DFT results

Q: What does HSE06 ΔSCF give for an O atom (bonded to 3 Al at 1.74 to 1.91 Å; 2.8 Å from the defect's centre; 3.2 Å into the amorphous Al2O3 from the interface) at an O vacancy with added N (charge 0; spin moment 1 μB; 5.3 Å into the amorphous Al2O3 from the interface) in a stack of amorphous Al2O3 on amorphous In3GaZn2O8 (remark: atoms' shifts narrowly missed their lab check; one small model of the interface; the mean of any spin-split line; includes this model's interface dipole)?
A: The oxygen 1s binding energy minus its average over the interior of the amorphous In$_3$GaZn$_2$O$_8$ lacking the defect is 0.50 eV.

Q: What does r2SCAN ΔSCF give for a complex of a H interstitial defect and an O monovacancy in alpha-alumina [R$\bar{3}$c] (charge +1, atom: O with 4 Al at 1.87 to 1.96 Å, 2.5 Å from the defect) (remark: such values missed their lab check; the H fills the vacancy)?
A: The O 1s binding energy shift with respect to the pristine bulk is 0.59 eV, the O 1s initial-state CLS vs. defect-free bulk is 0.71 eV and the ΔE$_B$(O 1s) due to final-state effects (vs. the pristine host) is -0.12 eV.

Q: What does LAK ΔSCF on r2SCAN geometries give for an O atom (neighbours Ga at 1.86 Å (which has 3 O), In at 2.10 Å (6 O), In at 2.25 Å (6 O); 2.81 Å from the defect) at interstitial H (charge -1; as H on metal; nearest metals Ga at 1.6 Å, Zn at 2.9 Å, Ga at 3.2 Å, In at 3.2 Å and Ga at 3.3 Å) in InGaZnO$_4$ in the amorphous phase (remark: not checked against measurements; a learned potential made the glass; usually not the lowest form at this charge; without the cell's charged background, about 0.2 eV higher per unit of positive charge)?
A: The O 1s XPS binding energy shift vs. the mean over O atoms in the defect-free film is -0.60 eV.

Q: What does r2SCAN ΔSCF on r2SCAN+rVV10 geometries give for an O atom (in Cl2MoO2; bonded to Mo) of reacted MoO2Cl2 (turned into Cl3MoO2 (with Cl from the slab, on Si)) on dimerized Si(100) (2×1) with a monolayer of Cl, one on each dimer atom (adsorbate coverage of 0.85 per nm²) (remark: not checked against measurements; other products may be lower; less sure, as electrons probably drifted into a level that the hole pulls down)?
A: The ΔBE(O 1s) vs. O bonded to Mo in MoO$_2$Cl$_2$(g) is -1.62 eV and the O 1s final-state shift (screening part only) vs. Mo-bonded O in MoO$_2$Cl$_2$(g) is -2.46 eV.

Q: What does HSE06 ΔSCF on r2SCAN geometries give for an O atom (neighbours Ga at 1.83 Å (which has 4 O), Zn at 1.94 Å (4 O), In at 2.18 Å (5 O)) in amorphous In-Ga-Zn oxide (In:Ga:Zn = 1:3:6) (defect-free, quenched sample 3) (remark: not checked against measurements; a learned potential made the glass)?
A: The O 1s XPS binding energy shift vs. the mean over O atoms in the defect-free film is -0.15 eV.

Q: What does r2SCAN ΔSCF give for an O atom (neighbours In at 2.07 Å (which has 6 O), In at 2.09 Å (5 O), In at 2.11 Å (5 O); 2.71 Å from the defect) at interstitial H (charge -1; as H on metal; nearest metals In at 2.0 Å, In at 2.0 Å, In at 2.6 Å, In at 2.8 Å and In at 3.4 Å) in In$_2$O$_3$ in the amorphous phase (remark: not checked against measurements; a learned potential made the glass; usually not the lowest form at this charge; without the cell's charged background, about 0.2 eV higher per unit of positive charge)?
A: The O 1s XPS binding energy shift vs. the mean over O atoms in the defect-free film is -0.85 eV.

Task: estimate the LAK ΔSCF on r2SCAN geometries result for an O atom (of a hydroxyl; neighbours Ga at 2.07 Å (which has 5 O), In at 2.21 Å (6 O), In at 2.46 Å (5 O); H at 0.986 Å; 0.99 Å from the defect) at interstitial H (charge -1; as a hydroxyl; nearest metals Ga at 2.5 Å, In at 2.7 Å, Ga at 2.8 Å, In at 3.0 Å and Zn at 3.1 Å) in amorphous phase of In-Ga-Zn-O with 1:1:2 cation stoichiometry (remark: a learned potential made the glass; the structure isn't a minimum in HSE06; metals trap two of the electrons, and in HSE06 such forms are almost never as stable as charge +1; includes a lasting rearrangement of the glass; without the cell's charged background, about 0.2 eV higher per unit of positive charge).
Answer: O 1s XPS binding energy shift vs. the mean over O atoms in the defect-free film 1.43 eV

Task: estimate the r2SCAN ΔSCF on r2SCAN+rVV10 geometries result for a surface O atom (bonded to 2 La, and to Hf of the adsorbate; 1.1 Å above the adsorbate-free surface's top heavy atom) beside the adsorbed product of the step Hf(NMe2)4 → Hf(NMe2)3* + NMe2* on adsorbate-free hexagonal La$_2$O$_3$(0001) (adsorbate coverage of 0.83 per nm²) (remark: its lab check passed, but had no case like this; the substrate's O line converged slowly; the product may have lower forms; a little less sure, as it converged slowly).
Answer: binding energy offset of the oxygen 1s photoemission peak from the substrate's own peak 0.18 eV and screening component of the substrate-referenced oxygen 1s binding-energy shift 0.24 eV

Q: What does r2SCAN ΔSCF on r2SCAN+rVV10 geometries give for an O atom (bonded to C, and to Al and Ru of the surface) of intact adsorbed EtCOOH on bare RuAl(110) surface (adsorbate coverage of 1.00 per nm²) (remark: not checked against measurements)?
A: The core-level O 1s binding-energy shift (relative to O bonded to C in gaseous EtCOOH, after adding the adsorbate-free surface's work function) is -1.95 eV, the initial-state part of the O 1s shift (relative to O bonded to C in gaseous EtCOOH, after adding the adsorbate-free surface's work function) is 1.97 eV and the final-state (screening) part of the O 1s shift (relative to O bonded to C in gaseous EtCOOH, after adding the adsorbate-free surface's work function) is -3.92 eV.

Q: What does r2SCAN ΔSCF give for an O atom (neighbours Ga at 1.86 Å (which has 4 O), Ga at 1.87 Å (4 O), In at 2.17 Å (6 O)) in amorphous phase of In-Ga-Zn-O with 2:2:1 cation stoichiometry (no defects, quench #8) (remark: not checked against measurements; a learned potential made the glass)?
A: The O 1s XPS binding energy shift vs. the mean over O atoms in the defect-free film is 0.69 eV.

Q: What does PBEsol ΔSCF on r2SCAN geometries give for an O atom (bonded to 4 Hf at 2.04 to 2.83 Å; 2.6 Å from the defect's centre; 4.5 Å into the amorphous HfO2 from the electrode's outer plane) at an O vacancy (4.3 Å into the amorphous HfO2 from the electrode's outer plane) in a stack of TiN(001)/a-HfO$_2$/TiN(001) stack (remark: atoms' shifts narrowly missed their lab check; one small model of the interface; the stack has a lower, rebuilt form; the shift's zero is unsure by a few tenths of an eV)?
A: The E$_B$(O 1s) − ⟨E$_B$⟩(O 1s in defect-free amorphous HfO$_2$, 3–5.5 Å from the metal) is -0.11 eV, the O 1s binding energy shift due to initial-state effects, taking as reference the mean line 3 to 5.5 Å from the metal in the defect-free amorphous HfO$_2$ layer is 0.08 eV and the final-state contribution to the O 1s core-level shift relative to the average line 3 to 5.5 Å from the metal in defect-free amorphous HfO$_2$ is -0.19 eV.

Task: estimate the HSE06 ΔSCF result for the mean line of the regular O atoms inside the amorphous SiO2 in a stack of HfO$_2$ on SiO$_2$ (both amorphous) (remark: one small model of the interface; includes this model's interface dipole).
Answer: O 1s core-level shift with respect to the mean binding energy in the a-HfO$_2$ interior 1.75 eV

Q: What does LAK ΔSCF on r2SCAN geometries give for an O atom (neighbours Zn at 1.84 Å (which has 4 O), Zn at 1.89 Å (4 O), Zn at 1.91 Å (3 O); 2.93 Å from the defect) at interstitial H (charge -1; as H on metal; nearest metals Zn at 1.6 Å, Zn at 1.7 Å, Zn at 3.2 Å, Zn at 3.2 Å and Zn at 3.2 Å) in amorphous ternary oxide containing gallium and zinc in a mole ratio of 1 to 5 (remark: not checked against measurements; a learned potential made the glass; usually not the lowest form at this charge; without the cell's charged background, about 0.2 eV higher per unit of positive charge)?
A: The O 1s XPS binding energy shift vs. the mean over O atoms in the defect-free film is -0.97 eV.

Q: What does PBEsol ΔSCF on r2SCAN+rVV10 geometries give for an O atom (in C2H7HfO3Zn; bonded to Zn and Hf; accepting an H bond from O) of the adsorbed product of the step Hf-O-H* + ZnEt2 → Hf-O-ZnEt* + C2H6 (earlier: HfCl4 binds at O-H and loses Cl as HCl, then H2O replaces the grafted group's Cl with OH, releasing HCl (three times)) on silanol-terminated SiO$_2$ (α-cristobalite, (101) face) with 4.9 single ≡Si–OH sites per nm² (adsorbate coverage of 0.61 per nm²) (remark: not checked against measurements; the product may have lower forms)?
A: The E$_B$(O 1s) − E$_B$(O 1s of O bonded to 2 H in gas-phase H$_2$O) is -3.78 eV.

Q: What does PBEsol ΔSCF on HSE06 geometries give for the mean line of the regular O atoms inside the amorphous SiO2 on the channel's lower face in a stack of ZrO$_2$/SiO$_2$/Si(001) (remark: one small model of the interface; includes this model's interface dipole)?
A: The O 1s XPS chemical shift referenced to the mean line in the interior of the amorphous SiO$_2$ above the channel is 0.01 eV.

Q: What does HSE06 ΔSCF on r2SCAN geometries give for As on Ge's site next to a vacancy of Ge in rutile GeO2 [P42/mnm] (charge -3, atom: O with 1 As at 1.71 Å and 1 Ge at 1.81 Å, 1.7 Å from the defect) (remark: such values missed their lab check)?
A: The O 1s binding energy shift with respect to the pristine bulk is -1.82 eV.

Task: estimate the PBEsol ΔSCF on r2SCAN+rVV10 geometries result for an O atom (bonded to C; 6.2 Å above the adsorbate-free surface's top heavy atom) of intact adsorbed Mo(CO)6 on bare TiN(100) surface (adsorbate coverage of 0.86 per nm²) (remark: not checked against measurements; a charge-transfer final state, so the main line may lie higher).
Answer: chemical shift ΔE$_b$ of the O 1s photoelectron line against C-bonded O in Mo hexacarbonyl vapour, on adding the substrate's work function before adsorption -3.68 eV

Q: What does r2SCAN ΔSCF on HSE06 geometries give for an O atom (bonded to 1 H at 0.97 Å and 2 In at 2.17 to 2.18 Å; bonded to the added H; 5.6 Å into the amorphous In2O3 from the interface) at an O vacancy with added 2 H (charge +4; 2.1 Å into the amorphous In2O3 from the interface) in a stack of HfO$_2$ on In$_2$O$_3$ (both amorphous) (remark: atoms' shifts narrowly missed their lab check; one small model of the interface; the passivant doesn't stay bonded at the defect)?
A: The defect-induced shift in the O 1s binding energy of the same atom is 3.00 eV.

Q: What does r2SCAN ΔSCF on HSE06 geometries give for an O atom (bonded to 1 Si at 1.60 Å and 1 Al at 1.77 Å with an angle of 131°; 0.5 Å into the amorphous Al2O3 from the interface) in a stack of amorphous Al2O3 on amorphous SiO2 (remark: atoms' shifts narrowly missed their lab check; one small model of the interface)?
A: The O 1s core-level shift with respect to the mean binding energy in the a-Al$_2$O$_3$ interior is -0.44 eV.

Task: estimate the HSE06 ΔSCF on r2SCAN geometries result for an O atom (neighbours Zn at 1.93 Å (which has 4 O), Ga at 2.03 Å (5 O), In at 2.16 Å (6 O); 3.89 Å from the defect) at an O vacancy holding one H (charge -1; as H on metal; the missing O was bonded to 1 In, 1 Ga and 1 Zn; nearest metals Zn at 1.8 Å, In at 2.3 Å, Ga at 2.8 Å, Zn at 3.2 Å and Ga at 3.5 Å) in amorphous phase of In-Ga-Zn-O with 1:3:2 cation stoichiometry (remark: not checked against measurements; a learned potential made the glass; metals trap two of the electrons, and in HSE06 such forms are almost never as stable as charge +1; includes a lasting rearrangement of the glass; without the cell's charged background, about 0.2 eV higher per unit of positive charge).
Answer: O 1s XPS binding energy shift vs. the mean over O atoms in the defect-free film -0.67 eV

Q: What does PBEsol ΔSCF on HSE06 geometries give for an O atom (bonded to 2 Al at 1.71 to 1.72 Å with an angle of 137°; 5.1 Å from the defect's centre; 1.5 Å into the amorphous Al2O3 from the interface at the N face (000-1) of Al0.25Ga0.75N) at an O vacancy (charge 0; 1.1 Å into the amorphous Al2O3 from the interface at the N face (000-1) of Al0.25Ga0.75N) in a stack of Al$_2$O$_3$ layer on the (0001) surface of Al$_{0.25}$Ga$_{0.75}$N (remark: atoms' shifts narrowly missed their lab check; one small model of the interface; the glass has partly ordered; atoms move off their sites)?
A: The defect-induced shift in the O 1s binding energy of the same atom is 0.04 eV, the O 1s initial-state shift referenced to the same atom without the defect is 0.02 eV and the final-state component of the O 1s CLS vs. the same atom in the defect-free cell is 0.02 eV.

Q: What does r2SCAN ΔSCF give for W on the Ga site in beta-gallium oxide [C2/m] (charge +3, on the Ga site with 6 O at 1.94 to 2.07 Å, atom: O with 1 W at 1.94 Å and 3 Ga at 1.95 to 2.26 Å, 1.9 Å from the defect) (remark: such values missed their lab check)?
A: The O 1s XPS chemical shift vs. the equivalent site in the defect-free crystal is 1.57 eV, the O 1s core-level shift with respect to the site-averaged pristine bulk value is 1.67 eV, the initial-state O 1s binding-energy shift with respect to the corresponding site in the pristine crystal is 1.83 eV and the final-state relaxation contribution to the O 1s BE shift from the perfect-lattice value at the same site is -0.26 eV.

Task: estimate the HSE06 ΔSCF on r2SCAN+rVV10 geometries result for an O atom (in ClMoO2; bonded to Mo) of the adsorbed product of the step O-H* + MoO2Cl2 → O-MoO2Cl* + HCl on a-HfO$_2$ (6.7 OH/nm²) (adsorbate coverage of 0.84 per nm²) (remark: not checked against measurements; one small patch, and a learned potential made the glass; the product may have lower forms).
Answer: ΔBE(O 1s) vs. O bonded to Mo in MoO$_2$Cl$_2$(g) -3.00 eV

Q: What does LAK ΔSCF on r2SCAN geometries give for an O atom (neighbours Ga at 1.82 Å (which has 4 O), Ga at 1.89 Å (5 O), In at 2.09 Å (5 O); 2.66 Å from the defect) at an O vacancy (charge 0; the missing O was bonded to 1 In, 2 Ga and 1 Zn; nearest metals Ga at 1.6 Å, In at 1.7 Å, Ga at 2.5 Å, Zn at 2.6 Å and In at 3.8 Å) in amorphous In-Ga-Zn oxide (In:Ga:Zn = 1:2:1) (remark: not checked against measurements; a learned potential made the glass)?
A: The O 1s XPS binding energy shift vs. the mean over O atoms in the defect-free film is 0.23 eV.